- lithium niobium oxide (Li2NbO3) (C2/m, no. 12), vanadium atom occupying a niobium lattice site, 1 out of 6: optB88-vdW net spin moment of the cell 2 μB, largest spin moment on one atom 1.654 μB
- ordered Mo0.5W0.5STe (P-6m2, no. 187), point defect Vac(W)^{0}, 24-site supercell: rev-vdW-DF2 (remark: doubtful: the moment doesn't fit the electron count, so bands are partly filled on this k-mesh) net spin moment of the cell 0.824 μB, largest spin moment on one atom 0.088 μB
- MgZn2Se2Te (P21), neutral H interstitial, 24-atom cell: vdW-DF-cx (remark: doubtful) net spin moment of the cell 0.332 μB, largest spin moment on one atom 0.055 μB
- barium niobium oxide (BaNb2O6) (C2/m, no. 12), point defect Cu(i)^{0}, 27-site supercell: r2SCAN+D3(BJ) net spin moment of the cell 1 μB, largest spin moment on one atom 0.263 μB
- KCuTe (P63/mmc), Cd substituting for Cu, 1 in 8: r²SCAN (remark: doubtful: the moment doesn't fit the electron count, so bands are partly filled on this k-mesh) net spin moment of the cell 0.614 μB, largest spin moment on one atom 0.095 μB
- MgTl2SnS4 (I-42m), Sb substituting for Sn, 1 in 4: r²SCAN net spin moment of the cell 1 μB, largest spin moment on one atom 0.156 μB
- CaGeO3 wollastonite, point defect Pt(Ge) (site 2 of 3), 1 out of 6: GGA-PBEsol net spin moment of the cell 2 μB, largest spin moment on one atom 0.657 μB
- PdCsO6I (P312, no. 149), point defect Cs(i)^{0}, 27-site supercell: r²SCAN net spin moment of the cell 1 μB, largest spin moment on one atom 0.284 μB